ScRh<sub>2</sub>PtB in P4/mmm, #123, neutral Rh-on-Pt antisite, 30-atom cell, from the pure elements by GGA-PBEsol → formation energy 0.14 eV
PdAu3Cu3Sn5 in Cm, neutral Cu vacancy (next to 1 Au, 1 Cu, 1 Pd and 5 Sn), 36-atom cell, from the pure elements by r²SCAN → formation energy 0.36 eV
Pd5AuIn6 in P2/m, neutral C interstitial, 24-atom cell, from the pure elements by MACE-MPA-0 (machine-learned potential) (remark: doubtful) → formation energy 3.50 eV
Cs2LiCoC6N6 in Fm-3m, neutral N vacancy, 32-atom cell, from the pure elements by HSE (remark: doubtful: it includes the strain energy of another functional's geometry) → formation energy 5.06 eV